La2Cu2Sn (Cmmm) was studied in DFT (r2SCAN), where its shear modulus equals 22.9 GPa, its Young's modulus equals 61.3 GPa, its Poisson ratio equals 0.34, its density equals 7.16 g/cm³, its hydrostatic bulk modulus equals 63.3 GPa and its universal anisotropy index equals 0.56. Y2CoGa3 (Cm) was studied in DFT (r2SCAN) (remark: metallic, and in good metals electrons carry most of the heat), where its electronic thermal conductivity by Wiedemann Franz at 300 K equals 10 W/(m K), its bulk over shear modulus equals 1.47, its longitudinal sound speed equals 4.90 km/s, its transverse sound speed equals 2.93 km/s, its mean sound speed equals 3.24 km/s, its Debye temperature equals 358 K and its minimum lattice thermal conductivity equals 0.83 W/(m K). Within DFT (r2SCAN), Li4YbN2 (I41/amd) is found to have a volume of 12.4 Å³ per atom. YSc5Cu6 (Immm) was studied in DFT (r2SCAN), where its permittivity at 633 nm (ε1) equals -2.4 and its permittivity at 633 nm (ε2) equals 8.1. BaAcBiO4 (Imma) was studied in DFT (r2SCAN), where its quadrupole coupling size (Bi) equals 70.4 MHz, its highest NQR line (Bi) equals 11.0 MHz, its field gradient Vzz (Ac) equals -53.2 ×10²¹ V/m² and its field gradient's asymmetry (Ac) equals 0.20. VNi2B4 (Immm) was studied in DFT (r2SCAN), where its states at the Fermi level per eV per atom of its element (V 3d) equals 0.86, its states at the Fermi level per eV per atom of its element (Ni 3d) equals 0.86 and its states at the Fermi level per eV per atom of its element (B 2p) equals 0.19. SrPuCl6 (R-3) was studied in r²SCAN+rVV10, where its effective density of valence states at 300 K equals 1.7e+20 per cm³, its distance to the next valence band of its spin equals 0.15 eV and its distance to the valence top of the other spin equals 0.69 eV. Within r²SCAN+rVV10, BPBr6 (Pnma) is found to have a calculated band gap of 3.09 eV. Within r²SCAN+rVV10, Pa2I8Cl (C2/m) is found to have a nearest neighbours (Pa–Cl) of 2.69 Å and a nearest neighbours (Pa–I) of 2.88 Å. Li6WO6 (R-3) was studied in hybrid DFT (HSE06), where its calculated least direct gap equals 5.03 eV, its calculated band gap with spin-orbit coupling equals 4.89 eV and its calculated least direct gap with spin-orbit coupling equals 4.96 eV. C16H12Br2N4Zn (P-1) was studied in r²SCAN+rVV10, where its formation energy equals -0.03 eV per atom. Within DFT (r2SCAN), Li3Mg2F7 (Cmc21) is found to have a nearest neighbours (Li–F) of 1.88 Å and a nearest neighbours (Mg–F) of 1.95 Å.